According to DFT (r2SCAN), a Zn atom (bonded to 3 O; 2.86 Å from the defect) at interstitial H (charge -1; as H on metal; nearest metals In at 1.9 Å, In at 1.9 Å, Zn at 2.9 Å, Ga at 3.1 Å and Zn at 3.7 Å) in InGaZnO4 (amorphous, quench rate = 270 K/ps) (remark: not checked against measurements; a learned potential made the glass; usually not the lowest form at this charge; without the cell's charged background, about 0.2 eV higher per unit of positive charge; with the core hole its sign may differ) has an initial-state Zn 1s binding-energy shift (relative to its element's mean in the defect-free film) of 0.54 eV and an initial-state Zn 1s binding-energy shift (relative to the same atom without the defect) of -0.16 eV.